Crystal & System & Method & Remark & Result \\
\hline
interstitial fluorine just below the silicon-terminated (111) surface of C54-phase TiSi$_{2}$ & axes a < b < c, 1.5 F atoms/nm², most stable site 2.15 to 4.3 Å deep & rev-vdW-DF2 & the clean surface is partly reconstructed; a host atom moved far off its site & height of F above the clean surface's top atoms -3.94 Å; distance from F to the nearest Ti 2.03 Å; distance from F to the nearest Si 2.04 Å; Bader charge of F -0.88 e \\
transition state for F diffusion into Ru(0001) & 1.7 F atoms/nm², between its most stable site on the surface and that 2.15 to 4.3 Å deep & rev-vdW-DF2 & - & height of F above the clean surface's top atoms -2.07 Å; distance from F to the nearest Ru 1.88 Å; Bader charge of F -0.67 e \\
subsurface interstitial F under the Si-terminated tetragonal MoSi2(112) surface & the most weakly bound atom of an adsorbed layer of 4.8 F atoms/nm² (4 per cell), with the others left on the surface, most stable site up to 2.15 Å deep & rev-vdW-DF2 & a host atom moved far off its site & height of F above the clean surface's top atoms -1.99 Å; distance from F to the nearest Si 1.77 Å; distance from F to the nearest Mo 2.20 Å; distance from F to the nearest other F of the layer 4.51 Å; Bader charge of F -0.91 e \\